{"compound": "Al3P2As", "space_group": "P3m1", "method": "SevenNet-l3i5 (machine-learned potential)", "incompressibility [GPa]": 81}
{"compound": "S6 Te1 W1", "space_group": "R-3", "method": "PET-OMAD-S (machine-learned potential)", "incompressibility [GPa]": 56}
{"compound": "B4 C4 Sr1 Zr1", "space_group": "P4/m", "method": "PET-OMAD-S (machine-learned potential)", "incompressibility [GPa]": 176}
{"compound": "tin carbide SnC3", "space_group": "P-4m2", "method": "BLYP", "incompressibility [GPa]": 162}
{"compound": "magnesium cadmium mercury selenide MgCd2HgSe4", "space_group": "Pmm2", "method": "DFT (PBE)", "incompressibility [GPa]": 44}
{"compound": "silver chloride AgCl", "space_group": "P63mc", "method": "DFT (PBEsol)", "incompressibility [GPa]": 39, "measured": "AgCl (Fm-3m): bulk modulus 44.1 GPa"}
{"compound": "cinnabar CdTe", "space_group": "P3121", "system": "on the lattice of HgTe", "method": "DFT (PBEsol)", "incompressibility [GPa]": 35, "measured": "unstrained CdTe (cubic ZnS type, F-43m): bulk modulus 42 GPa (mean cation polyhedral modulus, equals crystal's by symmetry)"}
{"compound": "cerium titanium oxide Ce2TiO6", "space_group": "P-3m1", "method": "MACE-MPA-0+D3(BJ) (machine-learned potential)", "incompressibility [GPa]": 199}
{"compound": "Fe-Co-Ni compound Fe2CoNi", "space_group": "P4/mmm", "method": "EAM (force field)", "remark": "doubtful: it relaxed to a cell whose proportions differ from the given one's by over 8%", "incompressibility [GPa]": 155}
{"compound": "CaAg2GeO4", "space_group": "I-42m", "method": "DFT (PBEsol)", "incompressibility [GPa]": 95}
{"compound": "As1 Au3 Ca3 P1 Sb1", "space_group": "P-6", "method": "MACE-MPA-0 (machine-learned potential)", "incompressibility [GPa]": 61}
{"compound": "manganese nickel fluoride MnNiF4", "space_group": "Cmmm", "method": "PET-OMat-S (machine-learned potential)", "incompressibility [GPa]": 94}